DFT results

At the HSE06 ΔSCF on r²SCAN geometries level, an O atom (neighbours Ga at 1.86 Å (which has 4 O), In at 2.23 Å (5 O), In at 2.26 Å (6 O), In at 2.59 Å (6 O); 2.4 Å from the defect) at an O vacancy (charge +2; the missing O was bonded to 3 In and 1 Ga; nearest metals In at 1.9 Å, In at 2.2 Å, Ga at 2.4 Å, In at 2.6 Å and In at 3.3 Å) in amorphous indium gallium oxide with an atomic In:Ga ratio of 3:1 (remark: not checked against measurements; a learned potential made the glass; without the cell's charged background, about 0.2 eV higher per unit of positive charge) shows an oxygen 1s core-level binding energy minus its mean value in the film without defects of 0.80 eV.
According to PBEsol ΔSCF on HSE06 geometries, an O atom (bonded to 3 Al at 1.82 to 1.88 Å; 4.3 Å from the defect's centre; 4.4 Å into the amorphous Al2O3 from the interface at the N face (000-1) of GaN) at interstitial H (charge +1; 2.6 Å into the amorphous Al2O3 from the interface at the Ga face (0001) of GaN) in a stack of Al2O3 film on the GaN(0001) substrate (remark: atoms' shifts narrowly missed their lab check; one small model of the interface; the glass has partly ordered) has an O 1s core-level shift (CLS) referenced to the same atom in the defect-free cell of 0.29 eV, an initial-state contribution to the O 1s core-level shift relative to the same atom without the defect of 0.29 eV and a screening part of the defect-induced O 1s core-level shift (same atom, with vs. without the defect) of 0.00 eV.
According to r²SCAN ΔSCF on HSE06 geometries, an O atom (bonded to 2 Si at 1.62 to 1.68 Å with an angle of 132°; 3.5 Å from the defect's centre; 0.8 Å into the amorphous SiO2 from the Si/SiO2 interface at the channel's upper face) at a Si dangling bond (backed by three Si) (charge -1; 0.2 Å into the Si from the Si/SiO2 interface at the channel's upper face) in a stack of Al2O3 on SiO2/Si(001) (remark: atoms' shifts narrowly missed their lab check; one small model of the interface) has an O 1s CLS vs. the average BE in the interior of the defect-free a-SiO2 layer atop the channel of -1.66 eV.
At the PBEsol ΔSCF on HSE06 geometries level, an O atom (bonded to 2 Ge at 1.72 to 1.79 Å with an angle of 138°; 3.4 Å from the defect's centre; 0.5 Å into the amorphous GeO2 from the interface) at a Ge dangling bond (backed by three Ge) (charge -1; 0.5 Å into the Ge from the interface) in a stack of GeO2-on-germanium system with (111) substrate orientation (remark: atoms' shifts narrowly missed their lab check; one small model of the interface) shows an O 1s core-electron binding energy shift (ΔCEBE), zeroed at the interior average of the amorphous GeO2 film without the defect of -1.13 eV, an O 1s ΔBE (initial-state part, ref. mean BE inside a-GeO2 without the defect) of -0.39 eV and an O 1s binding energy shift arising from final-state effects, relative to the average line inside the amorphous GeO2 in the absence of the defect of -0.74 eV.
According to LAK ΔSCF on r²SCAN geometries, an O atom (of a hydroxyl; neighbours Ga at 2.04 Å (which has 5 O), Zn at 2.19 Å (5 O), In at 2.21 Å (7 O); H at 0.974 Å; 0.97 Å from the defect) at interstitial H (charge +1; as a hydroxyl; nearest metals Zn at 2.3 Å, Ga at 2.4 Å, In at 2.6 Å, Ga at 3.0 Å and In at 3.0 Å) in amorphous In-Ga-Zn oxide (In:Ga:Zn = 3:2:1) (remark: a learned potential made the glass; without the cell's charged background, about 0.2 eV higher per unit of positive charge) has an oxygen 1s core-level binding energy minus its mean value in the film without defects of 1.67 eV.
At the HSE06 ΔSCF on r²SCAN geometries level, the O atom (of those within 4 Å) whose 1s level changes most at an O vacancy (charge 0) in amorphous phase of In-Ga-Zn-O with 1:3:6 cation stoichiometry (remark: not checked against measurements; a learned potential made the glass; some sites may ionize in a larger cell; some sites include a lasting rearrangement of the glass) shows a mean shift in O 1s core-electron binding energy (ΔCEBE) across 33 sites, measured from the oxygen average in the defect-free film of -0.03 eV, an O 1s BE shift vs. the defect-free film's O mean (lowest of 33 sites) of -0.76 eV, an O 1s core-level binding energy shift relative to the O average in the defect-free film (maximum over 33 sites) of 1.32 eV, a site-to-site variation (1σ) in the O 1s core-level shift across 33 sites of 0.41 eV and a ΔBE(O 1s) vs. the defect-free film's O mean, avg. of the 3 sites bonded to 1 Ga + 2 Zn of -0.02 eV.
According to HSE06 ΔSCF on r²SCAN+rVV10 geometries, an O atom (in C6H18N3O3Ti; bonded to H and O; donating an H bond to O) of the adsorbed product of the step O-Ti(NMe2)3* + O3 → O-Ti(NMe2)2(NMeCH2-OOOH)* (earlier: Ti(NMe2)4 binds at O-H and loses NMe2 as HNMe2) on hydroxyl-covered anatase TiO2(001) with a terminal OH density of 4.7 × 10¹⁴ cm⁻² (adsorbed at a surface density of 0.78 × 10¹⁴ per cm²) (remark: not checked against measurements; the real surface's full reconstruction is left out; the product may have lower forms; less sure, as electrons probably drifted into a level that the hole pulls down) has an O 1s binding energy shift relative to O bonded to O in gas-phase O3 of -2.52 eV.
According to PBEsol ΔSCF on r²SCAN geometries, an added O atom (bonded to 4 Ti at 2.01 to 2.31 Å; 0.3 Å into the electrode from the electrode's outer plane) at O on N's site (0.3 Å into the electrode from the electrode's outer plane) in a stack of m-HfO2(010) with TiN(001) top and bottom electrodes and 7.5 additional O atoms per nm² (remark: atoms' shifts narrowly missed their lab check; one small model of the interface; the shift's zero is unsure by a few tenths of an eV; includes this model's interface dipole) has an O 1s CLS vs. the average BE 3–5.5 Å from the metal in defect-free m-HfO2(010) of -0.41 eV, an initial-state contribution to the O 1s core-level shift relative to the average line 3 to 5.5 Å from the metal in defect-free monoclinic HfO2(010) of 0.62 eV and a final-state part of the O 1s CLS vs. the mean line in pristine m-HfO2(010) at 3–5.5 Å from the metal of -1.03 eV.
At the r²SCAN ΔSCF level, an O atom (neighbours Ga at 1.85 Å (which has 4 O), Ga at 1.95 Å (4 O), Ga at 1.97 Å (4 O); 2.09 Å from the defect) at an O vacancy (charge +2; the missing O was bonded to 2 Ga and 1 Zn; nearest metals Ga at 1.9 Å, Zn at 2.3 Å, Ga at 2.6 Å, Zn at 3.2 Å and Zn at 3.2 Å) in amorphous phase of In-Ga-Zn-O with 1:2:1 cation stoichiometry (remark: not checked against measurements; a learned potential made the glass; without the cell's charged background, about 0.2 eV higher per unit of positive charge) shows an oxygen 1s core-level binding energy minus its mean value in the film without defects of 1.01 eV.
At the r²SCAN ΔSCF level, an O atom (of a hydroxyl; neighbours Zn at 2.03 Å (which has 4 O), In at 2.15 Å (6 O), In at 2.29 Å (6 O); H at 1.011 Å; 1.01 Å from the defect) at interstitial H (charge +1; as a hydroxyl; nearest metals In at 2.6 Å, Zn at 2.7 Å, In at 2.7 Å, Ga at 2.7 Å and In at 3.0 Å) in amorphous phase of In-Ga-Zn-O with 2:1:2 cation stoichiometry (remark: a learned potential made the glass; without the cell's charged background, about 0.2 eV higher per unit of positive charge) shows an oxygen 1s core-level binding energy minus its mean value in the film without defects of 1.24 eV.
At the PBEsol ΔSCF on r²SCAN+rVV10 geometries level, an O atom (in C11H10Co2O5; bonded to C, and to Ti of the surface; O-C 1.19 Å, O-surface Ti 2.28 Å; one of 3 alike) of the adsorbed product of the step CCTBA → CO* + C11H10Co2O5* (CCTBA dissociates at its Co-C bond) on clean (100)-oriented TiN surface (adsorbed at a surface density of 0.86 × 10¹⁴ per cm²) (remark: not checked against measurements; the product may have lower forms) shows a ΔEB(O 1s) + Φ(adsorbate-free surface), relative to gaseous Co2(CO)6(HC≡CtBu), O bonded to C of -3.69 eV.
According to r²SCAN ΔSCF, an O atom (neighbours Zn at 1.95 Å (which has 4 O), Zn at 1.96 Å (4 O), Zn at 2.17 Å (5 O), In at 2.18 Å (6 O); 3.18 Å from the defect) at an O vacancy holding one H (charge +1; as H on metal; the missing O was bonded to 4 Zn; nearest metals Zn at 1.9 Å, Zn at 2.0 Å, Zn at 2.1 Å, Zn at 3.1 Å and Zn at 3.1 Å) in amorphous indium zinc oxide with an atomic In:Zn ratio of 1:5 (remark: not checked against measurements; a learned potential made the glass; without the cell's charged background, about 0.2 eV higher per unit of positive charge) has an oxygen 1s core-level binding energy minus its mean value in the film without defects of -0.63 eV.
According to RPBE ΔSCF on r²SCAN+rVV10 geometries, an O atom (bonded to 2 Ta of the surface) of adsorbed atomic O on bare cubic TaN(100), distorted (coverage 0.65 per nm²) (remark: not checked against measurements; the thin slab distorts; the surface is metastable, as it has a lower form; a lower magnetic state wasn't used; the slab is probably too thin, so it may be 0.4 eV off; a bond of the surface opens) has an O 1s BE shift from O with 2 bonded H neighbors in H2O vapor (WF of the adsorbate-free surface added) of -6.30 eV.
At the r²SCAN ΔSCF level, an O atom (neighbours Ga at 1.97 Å (which has 4 O), Zn at 1.97 Å (4 O), Ga at 1.98 Å (4 O), Zn at 2.13 Å (4 O); 2.61 Å from the defect) at an O vacancy holding two H (charge 0; as two H on metals; the missing O was bonded to 2 Ga and 1 Zn; nearest metals Ga at 1.8 Å, Zn at 2.0 Å, Zn at 3.0 Å, Zn at 3.1 Å and Ga at 3.2 Å) in amorphous gallium zinc oxide with an atomic Ga:Zn ratio of 1:1 (remark: not checked against measurements; a learned potential made the glass; includes a lasting rearrangement of the glass) shows an oxygen 1s core-level binding energy minus its mean value in the film without defects of 0.44 eV.
At the PBEsol ΔSCF on r²SCAN+rVV10 geometries level, an O atom (bonded to 2 H, and to Si of the surface) of intact adsorbed H2O on bare Si0.5Ge0.5(100) slab with surface dimers buckled in a p(2 × 2) pattern (adsorbed at a surface density of 0.82 × 10¹⁴ per cm²) (remark: not checked against measurements; one random arrangement of the alloy) shows a ΔBE(O 1s) vs. gas-phase H2O (reference O bonded to 2 H) of -0.24 eV.
According to HSE06 ΔSCF on r²SCAN geometries, a Mg-on-Al substitution neighboring a N-on-O substitution (Mg_{Al}–N_{O}) in corundum (Al2O3) (charge +2, atom: O with 1 N at 1.50 Å, 2 Al at 1.91 to 2.01 Å and 1 Mg at 2.07 Å, 1.5 Å from the defect) (remark: such values missed their lab check) has a ΔEB(O 1s) relative to the perfect crystal of 3.07 eV.
According to r²SCAN ΔSCF on HSE06 geometries, an O atom (bonded to 3 Al at 1.76 to 1.94 Å; 5.4 Å from the defect's centre; 2.9 Å into the amorphous Al2O3 from the interface at the Si face (0001) of 4H-SiC) at interstitial H (charge +1; 4.0 Å into the amorphous Al2O3 from the interface at the Si face (0001) of 4H-SiC) in a stack of Al2O3 on (0001) 4H-SiC (remark: atoms' shifts narrowly missed their lab check; one small model of the interface) has an O 1s core-level shift (CLS) referenced to the same atom in the defect-free cell of 0.32 eV.
According to PBEsol ΔSCF on HSE06 geometries, an O atom (bonded to 1 Ga at 1.89 Å, 1 W at 1.90 Å and 1 In at 2.22 Å; bonded to the added W; 6.3 Å into the amorphous InGaZnO4 from the other interface) at W on Ga's site with added H (charge +3; spin moment 1 μB; 6.8 Å into the amorphous InGaZnO4 from the interface) in a stack of a-SiO2/a-InGaZnO4 stack (remark: atoms' shifts narrowly missed their lab check; one small model of the interface; the mean of any spin-split line; includes a wider rearrangement of the stack; an unsure alignment) has an O 1s core-level shift (CLS) referenced to the same atom in the defect-free cell of 1.24 eV.
At the LAK ΔSCF on r²SCAN geometries level, an O atom (neighbours Ga at 1.96 Å (which has 5 O), In at 2.11 Å (5 O), In at 2.19 Å (5 O); 2.8 Å from the defect) at an O vacancy holding one H (charge +1; as H on metal; the missing O was bonded to 2 In and 1 Ga; nearest metals Ga at 1.9 Å, In at 2.1 Å, In at 2.4 Å, Ga at 3.0 Å and In at 3.1 Å) in amorphous indium gallium oxide with an atomic In:Ga ratio of 2:1 (remark: not checked against measurements; a learned potential made the glass; without the cell's charged background, about 0.2 eV higher per unit of positive charge) shows an oxygen 1s core-level binding energy minus its mean value in the film without defects of -0.30 eV.
At the PBEsol ΔSCF on HSE06+D3(BJ) geometries level, an O atom (bonded to 3 Hf at 1.98 to 2.20 Å; 2.4 Å from the defect's centre; 2.6 Å into the amorphous HfO2 from the interface) at an O dangling bond (backed by three Hf) (charge -1; 1.6 Å into the amorphous HfO2 from the interface) in a stack of non-crystalline HfO2 on top of a single WS2 monolayer (remark: atoms' shifts narrowly missed their lab check; one small model of the interface) shows an O 1s core-electron binding energy shift (ΔCEBE), zeroed at the interior average of the amorphous HfO2 film without the defect of -0.60 eV, an O 1s ΔBE (initial-state part, ref. mean BE inside a-HfO2 without the defect) of -0.62 eV and an O 1s binding energy shift arising from final-state effects, relative to the average line inside the amorphous HfO2 in the absence of the defect of 0.02 eV.
According to HSE06 ΔSCF, an O atom (bonded to 1 Si at 1.58 Å and 1 Hf at 2.01 Å with an angle of 117°; 3.4 Å from the defect's centre; 0.3 Å into the amorphous SiO2 from the interface) at an O vacancy with 2 Al in place of 2 Hf beside it (charge +2; 1.2 Å into the monoclinic HfO2 from the interface) in a stack of layer of (001)-oriented m-HfO2 with an amorphous SiO2 underlayer (remark: atoms' shifts narrowly missed their lab check; one small model of the interface; atoms move off their sites) has an O 1s core-level shift (CLS) referenced to the same atom in the defect-free cell of -0.06 eV.
According to PBEsol ΔSCF on HSE06 geometries, an O atom (bonded to 2 Si at 1.61 to 1.62 Å with an angle of 124°; 3.4 Å from the defect's centre; 5.8 Å into the amorphous SiO2 from the interface) at an O vacancy (charge 0; 2.5 Å into the amorphous SiO2 from the interface) in a stack of SiO2-on-silicon system with (111) substrate orientation (remark: atoms' shifts narrowly missed their lab check; one small model of the interface) has an O 1s core-level shift (CLS) referenced to the same atom in the defect-free cell of 0.05 eV, an initial-state contribution to the O 1s core-level shift relative to the same atom without the defect of 0.07 eV and a screening part of the defect-induced O 1s core-level shift (same atom, with vs. without the defect) of -0.02 eV.
At the r²SCAN ΔSCF level, an O atom (neighbours Zn at 1.91 Å (which has 4 O), Zn at 1.97 Å (3 O), In at 2.04 Å (4 O); 2.39 Å from the defect) at an O vacancy (charge 0; the missing O was bonded to 2 In and 2 Zn; nearest metals Zn at 1.6 Å, Zn at 1.8 Å, In at 1.8 Å, In at 2.5 Å and Zn at 3.7 Å) in amorphous phase of In-Ga-Zn-O with 3:1:1 cation stoichiometry (remark: not checked against measurements; a learned potential made the glass) shows an oxygen 1s core-level binding energy minus its mean value in the film without defects of -0.41 eV.
According to HSE06 ΔSCF, an O atom (bonded to 3 Hf at 2.00 to 2.14 Å; 2.7 Å from the defect's centre; 5.0 Å into the amorphous HfO2 from the interface) at interstitial H (charge +1; 5.7 Å into the amorphous HfO2 from the interface) in a stack of a-HfO2/a-InGa3Zn2O8 stack (remark: atoms' shifts narrowly missed their lab check; one small model of the interface; includes a wider rearrangement of the stack) has an O 1s core-electron binding energy shift (ΔCEBE), zeroed at the interior average of the amorphous HfO2 film without the defect of 0.22 eV.